{"formula": "Co₂Fe", "sg": "I4/mmm", "xc": "DFT (r2SCAN)", "largest atom-resolved magnetic moment [μ_B]": 2.99, "volume magnetization μ0M [T]": 2.26, "magnitude of the spin polarisation P at the Fermi energy [%]": 58, "energy gain of the FM state over the most stable alternative spin configuration [meV per magnetic atom]": 239}
{"formula": "Hf3Nb2Ge3", "sg": "P63/mcm", "xc": "DFT (r2SCAN)", "formation enthalpy [eV atom⁻¹]": -0.73}
{"formula": "ZrCu6Si2", "sg": "P4/mmm", "case": "(103) surface", "xc": "RPBE", "surface formation energy [J m-2]": 1.24}
{"formula": "NaMn4N4", "sg": "I4/m", "xc": "DFT (r2SCAN)", "net spin moment [μB/atom]": 0.00}
{"formula": "MgAg₂SiO₄", "sg": "Pc", "xc": "hybrid DFT (HSE06)", "weight fraction released as O₂ in the first step [%]": 4.8}
{"formula": "KTP-type AgTiO₅P", "case": "(100) face", "xc": "DFT (r2SCAN)", "surface formation energy [J m-2]": 0.64}
{"formula": "CdCu₂GeTeS₃", "sg": "Cm", "xc": "r2SCAN+rVV10", "density [g/cc]": 5.18, "E_hull (compound itself excluded from the hull) [meV atom⁻¹]": 39, "cohesive energy [eV atom⁻¹]": 3.58}
{"formula": "BaGe₇P₁₀", "sg": "P1", "xc": "DFT (r2SCAN)", "net spin moment [μB/atom]": 0.00}
{"formula": "orthorhombic GeTe", "experiment": "GeTe (R3m): density = 6.14 g/cm³, cohesive energy = 589 kJ/mol (heats of formation)", "xc": "r2SCAN+rVV10", "density [g/cc]": 6.22, "E_hull (compound itself excluded from the hull) [meV atom⁻¹]": 42, "cohesive energy [eV atom⁻¹]": 3.31}
{"formula": "Ca11Pb(O2)6F12", "sg": "P1", "xc": "hybrid DFT (HSE06)", "calculated E_gap with SO coupling [eV]": 4.87}
{"formula": "Al₆Cr", "sg": "Cmcm", "case": "N interstitial", "xc": "DFT (r2SCAN)", "interstitial nitrogen binding energy [eV]": 1.30, "relaxation volume Ω_rel of an interstitial nitrogen atom [Å³]": 10.4, "net cell magnetic moment change ΔM for one added N atom [μ_B]": 0.02}
{"formula": "Co₃Mn₄", "sg": "R3̄", "xc": "DFT (r2SCAN)", "calculated band gap [eV]": 0.00}
{"formula": "Ga₃Cu₂Hf₂", "sg": "Cmmm", "xc": "DFT (r2SCAN)", "density [g/cc]": 10.40, "E_hull (compound itself excluded from the hull) [meV atom⁻¹]": 91, "cohesive energy [eV atom⁻¹]": 4.49, "density of states at the Fermi energy [per eV per atom]": 0.40}
{"formula": "AlMg₂AgS₄", "sg": "Pmn2₁", "xc": "DFT (r2SCAN)", "B0 [GPa]": 64}
{"formula": "Y3CrC3", "sg": "Cmcm", "xc": "r2SCAN+rVV10", "density [g/cc]": 5.22, "E_hull (compound itself excluded from the hull) [meV atom⁻¹]": -15, "cohesive energy [eV atom⁻¹]": 6.14, "density of states at the Fermi energy [per eV per atom]": 0.32}
{"formula": "Sn₂Ag₃Ge₃P₆", "sg": "I4̄3m", "case": "Cu interstitial", "xc": "a hydrogen-like model (on r2SCAN's band mass)", "remark": "a hydrogen-like estimate", "donor ionisation energy (EC − ED) [eV]": 0.01, "trap depth of the deepest defect level, relative to the nearest band edge [eV]": 0.01}
{"formula": "Sr4HfO6", "sg": "R-3c", "case": "interstitial S", "xc": "the study of a defect (r2SCAN, against HSE06's band edges)", "defect formation energy (DFE) with EF at the center of the band gap, under defect-favoring growth conditions [eV]": 3.16, "interstitial formation energy at mid-gap (elemental reference) [eV]": 1.78}
{"formula": "NaSrHg", "sg": "P4/nmm", "case": "(001) surface, sites: 2", "xc": "RPA, on RPBE's structures", "remark": "relaxed again to an a axis 10% longer than its try's", "RPA adsorption energy of CO [eV]": -0.19}
{"formula": "Sb2AsS2", "sg": "C2/m", "xc": "r2SCAN+rVV10", "⟨γ⟩_Wulff [J m-2]": 0.44, "percentage of total facet area from the dominant form in the equilibrium morphology [%]": 35, "flatness of the equilibrium crystal shape": 1.81, "particle elongation (Gibbs–Wulff construction)": 1.12, "sphericity of the Wulff shape": 0.88, "E_f of a 5 nm nanoparticle [eV atom⁻¹]": -0.133}
{"formula": "Al₂TeS₂", "sg": "I4₁md", "xc": "r2SCAN+rVV10", "B0 [GPa]": 33}
{"formula": "Th2S3", "sg": "Pnma", "case": "(301) surface", "xc": "DFT (r2SCAN)", "surface formation energy [J m-2]": 0.90}
{"formula": "V₆₄MgSi₃₁C₃₂", "sg": "P6̄m2", "xc": "DFT (r2SCAN)", "net spin moment [μB/atom]": 0.00}
{"formula": "stannite Cu2HgGeTe4", "sg": "I-42m", "xc": "hybrid DFT (HSE06)", "calculated band gap [eV]": 0.42}
{"formula": "HfTl₂Br₆", "sg": "R3̄", "xc": "r2SCAN+rVV10", "net spin moment [μB/atom]": 0.00}
{"formula": "Ga₈Cu₃Ca₃", "sg": "Immm", "case": "(001) face", "xc": "DFT (r2SCAN)", "workfunction [eV]": 3.39}
{"formula": "Ni7PtSi8", "sg": "P-1", "case": "interstitial Be", "xc": "DFT (r2SCAN)", "relaxation volume Ω_rel of an interstitial beryllium atom [Å³]": 7.8, "net cell magnetic moment change ΔM for one added Be atom [μ_B]": 0.00}
{"formula": "CuInAl4S8", "sg": "F-43m", "xc": "PBEsol with ACBN0's U's", "site-averaged ACBN0 Hubbard correction U for the p manifold of the anion with the highest electronegativity [eV]": 4.6}
{"formula": "ZnCuSc", "sg": "Amm2", "xc": "DFT (r2SCAN)", "net spin moment [μB/atom]": 0.00}
{"formula": "Pb₄La₅", "sg": "Pnma", "xc": "r2SCAN+rVV10", "density [g/cc]": 8.24, "E_hull (compound itself excluded from the hull) [meV atom⁻¹]": 1, "cohesive energy [eV atom⁻¹]": 4.56, "density of states at the Fermi energy [per eV per atom]": 0.35}
{"formula": "ordered Mg₀.₅Hg₀.₅Te", "sg": "R3m", "xc": "the study of doping limits (r2SCAN+rVV10, against HSE06's band edges)", "n-type dopability limit below the conduction-band minimum (CBM) [eV]": -0.29, "VBM-referenced Fermi energy at the hole-doping limit [eV]": 0.04, "larger of the n-type and p-type doping limits [eV]": 0.04}
{"formula": "CaGeN2", "sg": "I-42d", "xc": "r2SCAN+rVV10", "shear modulus μ [GPa]": 55, "Young modulus [GPa]": 145}
{"formula": "SrGeO₃", "sg": "P1̄", "case": "(001) face", "xc": "DFT (r2SCAN)", "E_vac − E_VBM [eV]": 6.26}